Calculated properties

Compound & Case & Theory & Remark & Result \\
\hline
the gas-phase silylation TaCl5 + Si2H6 → Ta(SiH3)Cl4 + SiH3Cl & - & PBE0-D3(BJ) on a saddle from the learned potential OrbMol-v2 & not checked against measurements; DFT didn't confirm this saddle & transition-state electronic energy relative to the separated reactants (singlet path) 113.4 kJ/mol \\
clean (0001) facet of Ru & (tert-butyl)(dimethylamino)dimethylsilane adsorbed, supercell area of 1.01 nm² & r2SCAN+rVV10 & - & molecular adsorption energy (negative if bound) -1.36 eV \\
isolated Ar⁰–In⁰ atom pair & state: lowest found, energy reference: free atoms & scalar-relativistic MP2 & not checked against measurements & interaction energy (2.2 Å apart) 1.963 eV; interaction energy (2.4 Å apart) 0.994 eV; interaction energy (2.6 Å apart) 0.484 eV; interaction energy (2.8 Å apart) 0.216 eV; interaction energy (3 Å apart) 0.078 eV; interaction energy (3.25 Å apart) 0.000 eV \\
gaseous MoO2(OMe) & name: methoxodioxomolybdenum & B2GP-PLYP-D3(BJ)//ωB97X-D3(BJ) & not checked against measurements & vertical ionization energy 8.54 eV; adiabatic ionization energy 8.30 eV; vertical electron affinity 1.44 eV; adiabatic electron affinity 1.70 eV; anion vertical detachment energy 1.79 eV \\
hexagonal GaN & Si$_\text{N}$ defect, lowest-energy structure taken separately for each charge & HSE & not checked against measurements & change in formation energy at a hydrostatic volume change of -1.5% (charge 0) 328 meV; change in formation energy at a hydrostatic volume change of +1.5% (charge 0) -320 meV; change in formation energy at -2% biaxial strain in the (001) plane (charge 0) 535 meV; change in formation energy at +2% biaxial strain in the (001) plane (charge 0) -692 meV; change in formation energy at -1% strain under uniaxial stress along [100] in the most favourable orientation (charge 0) 38 meV; change in formation energy at +1% strain under uniaxial stress along [100] in the most favourable orientation (charge 0) -136 meV \\
SiFClBr + F channel of gas-phase SiF$_2$ClBr dissociation & - & B2GP-PLYP-D3(BJ)//ωB97X-D3(BJ) & not checked against measurements & bond dissociation energy at 0 K 6.61 eV \\
macedonite (TiPbO$_3$) & Y$_\text{Pb}$ defect & r²SCAN & - & Bader charge of the Y atom (defect charge +1) 2.29 e \\
gas-phase dissociative ionization e⁻ + GaMe2(NEtMe) → GaMe2 + NEtMe⁺ (rearranged) + 2 e⁻ & - & ωB97M-V//ωB97X-D3(BJ) & not checked against measurements & thermochemical threshold energy at 0 K 8.56 eV \\
clean (110) facet of W & bis(ethylcyclopentadienyl)ruthenium adsorbed on a full inhibitor layer of (dimethylamino)trimethylsilane (bound by SiMe3(NMe2) → SiC5H14N* + ½ H2; 2.0 per nm²), less one molecule per cell,, supercell area of 1.48 nm² & transition-state theory on r2SCAN+rVV10 & not checked against measurements; with estimated vibrations & Arrhenius activation energy of molecular desorption (250 °C) 1.63 eV; log10 of the prefactor of molecular desorption in s⁻¹ (250 °C) 18.7; log10 of the rate constant of molecular desorption in s⁻¹ (150 °C) -0.8; log10 of the rate constant of molecular desorption in s⁻¹ (250 °C) 3.0; log10 of the rate constant of molecular desorption in s⁻¹ (350 °C) 5.5 \\
substitutional point defect Ta_B in an unsupported h-BN monolayer & - & rev-vdW-DF2 & the electrons may not be bound; the conduction band edge is a weakly bound state; such values missed their lab check & transition level below conduction band (0/-1) 0.08 eV \\
N/γ-TiAl(110) (Al-terminated) & A = 1.37 nm² & RPBE//rev-vdW-DF2 & not checked against measurements; lies above a mixture of thinner and denser layers in rev-vdW-DF2 & mean formation energy per adsorbate (4.4 per nm², against N2(g)) -1.25 eV \\
surface reaction cyclo[CCCHCHCHCH](a) → CCHCHCHCHC(a) on the Mo(110) facet & - & rev-vdW-DF2 & this method missed its lab check & activation barrier from the adsorbed reactant 0.82 eV \\